First-principles data

compound & system & functional & remark & result \\
\hline
amorphous InGaZnO_x (In/Ga/Zn molar ratio 2/1/1) & O atom (bonded to 2 In and 1 Ga; 2.95 Å from the defect) at interstitial H (charge -1; as H on metal; nearest metals Zn at 1.6 Å, In at 1.8 Å, In at 3.2 Å, In at 3.4 Å and Ga at 3.5 Å) & DFT-r2SCAN & not checked against measurements; a learned potential made the glass; usually not the lowest form at this charge; includes a lasting rearrangement of the glass; without the cell's charged background, about 0.2 eV higher per unit of positive charge; with the core hole its sign may differ & O 1s BE shift (initial state only) vs. mean O BE of the defect-free film 0.59 eV; O 1s binding energy shift in the initial-state approximation, relative to the same atom without the defect 0.31 eV \\
breaking of the In-P bond in a cluster model of InP, In(OH)2(H2O)-PH2, on reaction with H2SO4 in the aqueous phase & 3 additional H2O treated explicitly, pre-associated etchant at 1 mol dm⁻³, initial addition of the new group to the metal as an alternative to the lowest route found & PBE0-D3(BJ)/SMD//B3LYP-D4 & this method missed its lab check; the metal has fewer neighbors than in many solids, so may react far more easily than its film; the metal may hold too few waters; ωB97M-V's barriers on metals are below measured ones & Gibbs energy of activation at 25 °C taken as the largest increase from the reactants or any preceding minimum 79.9 kJ/mol \\